Computed values

Calculations on a Ga atom (neighbours O at 1.79, 1.84, 1.87 and 1.89 Å; nearest metal Zn at 2.90 Å; 4.47 Å from the defect) at an O vacancy (charge +1; the missing O was bonded to 1 Ga and 2 Zn; nearest metals Ga at 1.8 Å, Zn at 2.1 Å, Zn at 2.1 Å, Zn at 3.2 Å and Zn at 3.5 Å) in a-InGaZnO4 model prepared by cooling at 3 K/ps with HSE06 on r2SCAN geometries (remark: a learned potential made the glass; this form is never the stable one in HSE06) yield a net s spin on the atom (in its PAW sphere) of 0.003 electrons, a net p spin on the atom (in its PAW sphere) of 0.004 electrons and a net d spin on the atom (in its PAW sphere) of 0.001 electrons.